DFT-HSE06 gives Cs$_{2}$NiRhS$_{4}$ [P2/c] (superlattice, 2/2 stacking) an energy of formation of -0.75 eV per atom. DFT-PBEsol gives Mg$_{4}$Co$_{2}$Zn$_{3}$Cd$_{3}$ [R$\bar{3}$m] (superlattice, 1/1 stacking) an energy of formation of -0.01 eV per atom. RPA@r²SCAN predicts that TaTiW$_{2}$ [P4/mmm] (superlattice, 1/1 stacking) has an energy of formation of 0.04 eV per atom. optB88-vdW gives LaRu2AsSi [I4mm] (remark: doubtful: it includes the strain energy of another functional's geometry) an energy of formation of -0.76 eV per atom. PET-OMat-S (machine-learned potential) predicts that Ti$_{2}$Pb [Cmcm] has an energy of formation of -0.05 eV per atom. r²SCAN+rVV10 gives PtAuAg$_{2}$ [R3m] (remark: doubtful: it includes the strain energy of another functional's geometry) an energy of formation of -0.03 eV per atom. DFT-PBEsol predicts that ordered Cs1.5Rb0.5KAs [P3m1, No. 156] has an energy of formation of -0.31 eV per atom. LAK gives VSn [P6/mmm] (remark: doubtful: it includes the strain energy of another functional's geometry) an energy of formation of 0.01 eV per atom. DFT (LDA) gives antiperovskite Ba3SnO [Pm-3m] an energy of formation of -1.75 eV per atom. rMS-RPBEl gives ScCu4Sn [F-43m] (remark: doubtful: it includes the strain energy of another functional's geometry) an energy of formation of -0.25 eV per atom. SevenNet-0 (machine-learned potential) predicts that Ni$_{2}$C [P6$_{3}$/mmc] has an energy of formation of 0.44 eV per atom. LAK predicts that Au3Sn [Imm2] (remark: doubtful: it includes the strain energy of another functional's geometry) has an energy of formation of 0.11 eV per atom.